Calculated properties

At the transition-state theory on rev-vdW-DF2//r2SCAN+rVV10 level, the reaction AlMe3 → AlMe2* + Me* (dissociative adsorption) on bare Cu(111) (0.88 nm² cell) (remark: r2SCAN+rVV10 missed its lab check on barriers) shows a log10 of the gas-surface reaction rate in s⁻¹ per free site at a reactant gas pressure of 1 Torr and 400 °C of 4.2, a common logarithm of the rate constant in s⁻¹ for the adsorbed reactant to cross the barrier at 100 °C of 10.7, a common logarithm of the rate constant in s⁻¹ for the adsorbed reactant to cross the barrier at 200 °C of 11.1, a common logarithm of the rate constant in s⁻¹ for the adsorbed reactant to cross the barrier at 300 °C of 11.4 and a common logarithm of the rate constant in s⁻¹ for the adsorbed reactant to cross the barrier at 400 °C of 11.6.
At the transition-state theory on RPBE//r2SCAN+rVV10 level, the ligand transfer F* + Al(CH3)3 → CH3* + AlF(CH3)2, which hands CH3 to a top Si atom (originally bonded to 3 O and 1 F) on amorphous SiO2 with 4.1×10¹⁴ F atoms/cm² (A = 1.45 nm² per surface cell) (remark: r2SCAN+rVV10 missed its lab check on barriers; one patch of a glass that a learned potential made) shows a log10 of the rate of passing over the activation barrier in s⁻¹ per available site, gas reactant at 1 Torr, 150 °C of -15.4, a log10 of the rate of passing over the activation barrier in s⁻¹ per available site, gas reactant at 1 Torr, 250 °C of -12.7 and a log10 of the rate of passing over the activation barrier in s⁻¹ per available site, gas reactant at 1 Torr, 350 °C of -10.8.
According to transition-state theory on HSE06-D3(BJ)//r2SCAN+rVV10 with a CCSD(T) cluster correction, the etch step (*Si)SiH2(OH) + H2O(g) → *SiH + SiH2(OH)2(g) (H2O breaking the last Si-Si back bond) on Si(111):H (1 H per top Si) (1.15 nm² slab model) (remark: r2SCAN+rVV10 missed its lab check on barriers) has a log₁₀[r(1 Torr, 25 °C)/s⁻¹] for reaction from the gas phase (r per free site) of -18.4, a log₁₀[r(1 Torr, 250 °C)/s⁻¹] for reaction from the gas phase (r per free site) of -9.6, a log₁₀[r(1 Torr, 600 °C)/s⁻¹] for reaction from the gas phase (r per free site) of -4.7, a log10 of the rate constant in s⁻¹ for passage from the adsorbed state through the TS at 25 °C of -13.8, a log10 of the rate constant in s⁻¹ for passage from the adsorbed state through the TS at 250 °C of -3.0 and a log10 of the rate constant in s⁻¹ for passage from the adsorbed state through the TS at 600 °C of 2.7.
According to transition-state theory on RPBE//r2SCAN+rVV10, the etch step *Ti + *OH + HCl(g) → *Ti-Cl + H2O(g) (HCl turning OH into H2O) on TiN(111), with a full layer of O in the places of the next N, and H on one O in three (A = 0.93 nm² per surface cell) (remark: not checked against measurements; a lower path may exist; a structure isn't fully relaxed; a surface atom is also pulled from its site; the products lie above the transition state) has a log10 of the rate of passing over the activation barrier in s⁻¹ per available site, gas reactant at 1 Torr, 25 °C of -32.8, a log10 of the rate of passing over the activation barrier in s⁻¹ per available site, gas reactant at 1 Torr, 250 °C of -17.4, a log10 of the rate of passing over the activation barrier in s⁻¹ per available site, gas reactant at 1 Torr, 600 °C of -9.2, a lg(k/s⁻¹) at 25 °C, reactant already adsorbed of -25.6 and a lg(k/s⁻¹) at 250 °C, reactant already adsorbed of -9.1.
At the transition-state theory on rev-vdW-DF2//r2SCAN+rVV10 level, the etch step (*Ge)3GeH + NH3(g) → (*Ge)2GeH(NH2) + *GeH (NH3 breaking the Ge-Ge back bond) on Ge(111):H (1 H per top Ge) (1.25 nm² slab model) (remark: r2SCAN+rVV10 missed its lab check on barriers) shows a log₁₀[r(1 Torr, 25 °C)/s⁻¹] for reaction from the gas phase (r per free site) of -28.2, a log₁₀[r(1 Torr, 250 °C)/s⁻¹] for reaction from the gas phase (r per free site) of -15.0, a log₁₀[r(1 Torr, 600 °C)/s⁻¹] for reaction from the gas phase (r per free site) of -7.8 and a log10 of the rate constant in s⁻¹ for passage from the adsorbed state through the TS at 25 °C of -21.8.
According to transition-state theory on RPBE//r2SCAN+rVV10, the reaction N-H* + SiMe3Cl → N-SiMe2Cl* + CH4 (first ligand exchange) on β-Si3N4(0001) with 6.0 surface NH2 and 6.0 surface NH species per square nanometre (lateral cell area of 1.50 nm²) (remark: r2SCAN+rVV10 missed its lab check on barriers; a higher saddle may lie on the way) has a log10 of the gas-surface reaction rate in s⁻¹ per free site at a reactant gas pressure of 1 Torr and 100 °C of -40.8, a log10 of the gas-surface reaction rate in s⁻¹ per free site at a reactant gas pressure of 1 Torr and 200 °C of -32.3, a log10 of the gas-surface reaction rate in s⁻¹ per free site at a reactant gas pressure of 1 Torr and 300 °C of -26.7 and a log10 of the gas-surface reaction rate in s⁻¹ per free site at a reactant gas pressure of 1 Torr and 400 °C of -22.8.
According to transition-state theory on rev-vdW-DF2//r2SCAN+rVV10, the etch step CH3F(g) → CH3 (on 1 O) + F (on 1 Hf) (CH3F breaking its C-F bond) on adsorbate-free m-HfO2(-111) (A = 1.31 nm² per surface cell) (remark: not checked against measurements) has a log10 of the rate of passing over the activation barrier in s⁻¹ per available site, gas reactant at 1 Torr, 25 °C of -11.7, a log10 of the rate of passing over the activation barrier in s⁻¹ per available site, gas reactant at 1 Torr, 250 °C of -6.0, a log10 of the rate of passing over the activation barrier in s⁻¹ per available site, gas reactant at 1 Torr, 600 °C of -2.8, a lg(k/s⁻¹) at 25 °C, reactant already adsorbed of -10.8, a lg(k/s⁻¹) at 250 °C, reactant already adsorbed of -1.0 and a lg(k/s⁻¹) at 600 °C, reactant already adsorbed of 4.2.
At the transition-state theory on r2SCAN+rVV10 level, the etch step SF6(g) → 3 F (each on 1 W) + SF3 (near the surface, with no covalent bond to it), where the SF3 is held as a cation (SF6 breaking its S-F bond) on bare WC(0001), ending in W (A = 0.88 nm² per surface cell) (remark: not checked against measurements) shows a log10 of the rate of passing over the activation barrier in s⁻¹ per available site, gas reactant at 1 Torr, 25 °C of 4.6, a log10 of the rate of passing over the activation barrier in s⁻¹ per available site, gas reactant at 1 Torr, 250 °C of 3.9, a log10 of the rate of passing over the activation barrier in s⁻¹ per available site, gas reactant at 1 Torr, 600 °C of 3.8, a lg(k/s⁻¹) at 25 °C, reactant already adsorbed of 10.5, a lg(k/s⁻¹) at 250 °C, reactant already adsorbed of 11.5 and a lg(k/s⁻¹) at 600 °C, reactant already adsorbed of 12.1.
At the transition-state theory on HSE06-D3(BJ)//r2SCAN+rVV10 level, the etch step (*NH)2(*O)Si(OH) + HCl(g) → (*NH)(*O)SiCl(OH) + *NH2 (HCl breaking the Si-N back bond) on amorphous Si2N2O surface with 1.7 NH2/nm², 3.4 OH/nm² and 3.4 NH/nm² (site: Si, initial bonds: O 1.62 Å, O 1.66 Å, N 1.70 Å, N 1.73 Å, bond broken: 1.73 Å, cell area: 1.18 nm²) (remark: r2SCAN+rVV10 missed its lab check on barriers; a higher saddle may lie on the way; its edge-sharing tetrahedra may be unusually reactive; one patch of a glass that a learned potential made; one site of one small amorphous model; the saddle covers only a later part of the step; the surface is metastable, as it has a lower form) shows a log₁₀[r(1 Torr, 250 °C)/s⁻¹] for reaction from the gas phase (r per free site) of 0.2 and a log₁₀[r(1 Torr, 600 °C)/s⁻¹] for reaction from the gas phase (r per free site) of 1.0.
At the transition-state theory on RPBE//r2SCAN+rVV10 level, the ligand transfer F* + AlCl3 → Cl* + AlFCl2, which hands Cl to a top Zr atom (originally bonded to 5 F and 3 O) on ZrO2(-111) (monoclinic, fluorinated surface, 18.0 F/nm²) (A = 1.33 nm² per surface cell) (remark: r2SCAN+rVV10 missed its lab check on barriers; a higher saddle may lie on the way; the products lie above the transition state; the starting site has a lower form; the surface is metastable, as it has a lower form) shows a log10 of the rate of passing over the activation barrier in s⁻¹ per available site, gas reactant at 1 Torr, 250 °C of -11.8 and a log10 of the rate of passing over the activation barrier in s⁻¹ per available site, gas reactant at 1 Torr, 350 °C of -9.9.
At the transition-state theory on r2SCAN+rVV10 level, the etch step (*Ge)2SiF2 + HF(g) → (*Ge)SiF3 + *GeH (HF breaking the Si-Ge back bond; once the site has reacted with 1 HF) on Si0.5Ge0.5(100)-(2×1) surface, each dimer atom capped by one H (one Si at the site coordinated before the step to F at 1.60 and 1.60 Å and Ge at 2.37 and 2.37 Å, 1.22 nm² simulation cell) (remark: this method missed its lab check on barriers; a lower path may exist; one random arrangement of the alloy) shows a log10 of the rate of passing over the activation barrier in s⁻¹ per available site, gas reactant at 1 Torr, 25 °C of -13.7, a log10 of the rate of passing over the activation barrier in s⁻¹ per available site, gas reactant at 1 Torr, 250 °C of -6.6, a log10 of the rate of passing over the activation barrier in s⁻¹ per available site, gas reactant at 1 Torr, 600 °C of -2.7, a lg(k/s⁻¹) at 25 °C, reactant already adsorbed of -8.8, a lg(k/s⁻¹) at 250 °C, reactant already adsorbed of 0.1 and a lg(k/s⁻¹) at 600 °C, reactant already adsorbed of 4.9.
According to transition-state theory on HSE06-D3(BJ)//r2SCAN+rVV10, the reaction SiH4(g) + H* → SiH3* + H2(g) (exchange with a surface group; the molecule's Si atom gives one of its own H atoms to the leaving group, and takes the surface's) at a surface Si atom on H-covered Si0.75Ge0.25(001)-2×1, strained to the lattice of Si (−1.0%) (2.36 nm² cell) (remark: not checked against measurements; one random arrangement of the alloy) has a log10 of the gas-surface reaction rate in s⁻¹ per free site at a reactant gas pressure of 1 Torr and 400 °C of -10.8, a log10 of the gas-surface reaction rate in s⁻¹ per free site at a reactant gas pressure of 1 Torr and 600 °C of -7.1, a log10 of the gas-surface reaction rate in s⁻¹ per free site at a reactant gas pressure of 1 Torr and 800 °C of -4.8, a log10 of the gas-surface reaction rate in s⁻¹ per free site at a reactant gas pressure of 1 Torr and 1000 °C of -3.1, a common logarithm of the rate constant in s⁻¹ for the adsorbed reactant to cross the barrier at 400 °C of -4.0 and a common logarithm of the rate constant in s⁻¹ for the adsorbed reactant to cross the barrier at 600 °C of 0.0.
According to transition-state theory on rev-vdW-DF2//r2SCAN+rVV10, the ligand transfer F* + SiCl4 → Cl* + SiFCl3, which hands Cl to a top Al atom (originally bonded to 2 O and 2 F) on amorphous Al2O3 with 7.2×10¹⁴ F atoms/cm² (A = 1.11 nm² per surface cell) (remark: r2SCAN+rVV10 missed its lab check on barriers; one patch of a glass that a learned potential made; the surface is metastable, as it has a lower form) has a log10 of the rate of passing over the activation barrier in s⁻¹ per available site, gas reactant at 1 Torr, 150 °C of -2.4, a log10 of the rate of passing over the activation barrier in s⁻¹ per available site, gas reactant at 1 Torr, 250 °C of -1.7, a log10 of the rate of passing over the activation barrier in s⁻¹ per available site, gas reactant at 1 Torr, 350 °C of -1.3, a lg(k/s⁻¹) at 150 °C, reactant already adsorbed of 3.9, a lg(k/s⁻¹) at 250 °C, reactant already adsorbed of 5.4 and a lg(k/s⁻¹) at 350 °C, reactant already adsorbed of 6.4.
At the transition-state theory on rev-vdW-DF2//r2SCAN+rVV10 level, the reaction SiHCl(g) + H* → SiH2Cl* (insertion in a surface bond) at a surface C atom on H-passivated 4H-SiC(000-1) (lateral cell area of 0.98 nm²) (remark: not checked against measurements) shows a log10 of the gas-surface reaction rate in s⁻¹ per free site at a reactant gas pressure of 1 Torr and 1100 °C of -0.2, a log10 of the gas-surface reaction rate in s⁻¹ per free site at a reactant gas pressure of 1 Torr and 1350 °C of 0.3, a log10 of the gas-surface reaction rate in s⁻¹ per free site at a reactant gas pressure of 1 Torr and 1600 °C of 0.6 and a common logarithm of the rate constant in s⁻¹ for the adsorbed reactant to cross the barrier at 1100 °C of 8.6.
At the transition-state theory on HSE06-D3(BJ)//r2SCAN+rVV10 level, the reaction CH3(g) + H* → CH4(g) (abstraction by a radical) at a surface N adatom on 2×2-reconstructed GaN(0001) surface with N adatoms and H coverage (lateral cell area of 1.05 nm²) (remark: r2SCAN+rVV10 missed its lab check on barriers; a higher saddle may lie on the way; the barrier may be largely the molecule's release from another site) shows a log10 of the gas-surface reaction rate in s⁻¹ per free site at a reactant gas pressure of 1 Torr and 700 °C of 2.0, a log10 of the gas-surface reaction rate in s⁻¹ per free site at a reactant gas pressure of 1 Torr and 900 °C of 2.4 and a log10 of the gas-surface reaction rate in s⁻¹ per free site at a reactant gas pressure of 1 Torr and 1100 °C of 2.7.